DFT results

* monoclinic HfO2, iridium at an interstitial site (Ir_i), charge 0, spin 1/2, about C1 symmetry, nucleus: Hf with 7 O at 2.11 to 2.25 Å and 1 Ir at 2.51 Å, 2.51 Å from the atom with the most spin: r2SCAN on HSE06 geometries (remark: this charge is never the stable one) net spin within the atom's Voronoi cell -0.010 electrons
* amorphous Ga-Zn oxide (Ga:Zn = 1:2), O atom (bonded to 1 Ga and 2 Zn; 2.55 Å from the defect) at an O vacancy holding one H (charge -1; as H on metal; the missing O was bonded to 3 Ga; nearest metals Ga at 1.5 Å, Ga at 1.9 Å, Ga at 2.0 Å, Zn at 2.5 Å and Zn at 3.4 Å): DFT (r2SCAN) (remark: not checked against measurements; a learned potential made the glass; it may ionize in a larger cell; metals trap two of the electrons, and in HSE06 such forms are almost never as stable as charge +1; without the cell's charged background, about 0.2 eV higher per unit of positive charge; with the core hole its sign may differ) O 1s binding energy shift in the initial-state approximation, relative to the O mean in the pristine film -0.70 eV, O 1s binding energy shift in the initial-state approximation, relative to the same atom without the defect -0.20 eV
* sphalerite-type ZnS(110) with one H2S for each top-layer Zn, one third of them dissociated into SH and H, reacted EtSH (bonded to the surface, from which H2S came loose), coverage = 0.82/nm2: r2SCAN on r2SCAN+rVV10 geometries (remark: the surface is metastable, as it has a lower form; other products may be lower) adsorbate-induced VL shift vs. the surface before adsorption -0.16 eV
* theta-Al2O3, silicon–silicon complex (SiAl–SiAl), charge -1, spin 1/2, on the Al site with 4 O at a mean 1.77 Å and the Al site with 6 O at a mean 1.93 Å, about Cs symmetry, nucleus: Al with 4 O at 1.77 to 1.82 Å, 2.72 Å from the atom with the most spin, mean of 2 alike: hybrid DFT (HSE06) (remark: this charge is never the stable one; the isotropic part lacks core polarization) ²⁷Al isotropic hyperfine coupling constant 76.2 MHz, ²⁷Al dipolar hyperfine coupling b (A_∥ = a_iso + 2b) 11.7 MHz
* near-interface N dangling bond back-bonded to two Ga and one Al for Si3N4 on polar Al0.25Ga0.75N faces, 0.9 Å into the Al0.25Ga0.75N from interface 2, the N face, (000-1), of Al0.25Ga0.75N against Si3N4, total charge +1, reaction: N-H + H on an anion → bare N + H2: HISS (remark: one path at one site in one model; not checked against measurements) relative IS energy (reference: neutral dangling bond alone + H2 gas + hole at E_v of Al0.25Ga0.75N) -6.68 eV
* Si(110), with one F on each top Si atom, etch step (*Si)(*SiF)2SiF + HCl(g) → (*Si)(*SiF)SiClF + *SiHF (HCl breaking the Si-Si chain bond), 1.25 nm² cell: rev-vdW-DF2//r2SCAN+rVV10 (remark: r2SCAN+rVV10 missed its lab check on barriers) activation energy from the adsorbed state 1.76 eV, transition-state energy relative to the separated reactants 1.56 eV, energy barrier for the reverse reaction 1.35 eV, ΔE‡_overall (maximum of E_j − E_i with state j after state i) 1.76 eV
* amorphous In-Ga-Zn-O (In:Ga:Zn = 4:2:3), O atom (bonded to 2 In and 2 Zn; 3.57 Å from the defect) at an O vacancy with one H 3.4 Å away (charge -1; as H on metal; the missing O was bonded to 1 In, 1 Ga and 2 Zn; the metals nearest to the vacant site are In at 1.4 Å, In at 2.1 Å, In at 2.1 Å, Zn at 3.0 Å and Ga at 3.4 Å): LAK on r2SCAN geometries (remark: such values missed their lab check; a learned potential made the glass; metals trap two of the electrons, and in HSE06 such forms are almost never as stable as charge +1) C_Q(¹⁷O) -3.01 MHz
* RuAl(110) with 6.0 Cl per nm² on its terrace, etch step *RuCl3 + *Cl → RuCl4(g) (the Ru is an adatom, and takes Cl from the terrace), 1.00 nm² cell: RPBE//r2SCAN+rVV10 (remark: not checked against measurements; its electronic state is in doubt; r2SCAN+rVV10's magnetism here may be an artefact) ΔE_rxn (to adsorbed products) 0.36 eV